Simulation summary

Calculations on a vacuum-separated ZrO₂ (100) slab containing 8 cation planes and constructed from the tetragonal structure (space group P42/nmc) (hkl for a 3.6 × 3.6 × 5.2 Å cell, ε_biax = +3%, bare) with HSE06 on r2SCAN+rVV10 geometries (remark: not checked against measurements) yield a ΔE_bulk of the parent crystal at the same strain vs. the strain-free m-phase (P21/c) of 146.7 meV per cation.
With PBEsol on r2SCAN+rVV10 geometries, we obtain for a vacuum-separated Hf₀.₅Zr₀.₅O₂ (110) slab containing 6 cation planes and constructed from the tetragonal structure (space group P42/nmc) (indexing cell: 3.6 × 3.6 × 5.2 Å, cation order: alternating Hf/Zr planes, biaxial strain: -3%, adsorbates: none) (remark: not checked against measurements) a ΔE_bulk of the parent crystal at the same strain vs. the strain-free m-phase (P21/c) of 184.4 meV per cation.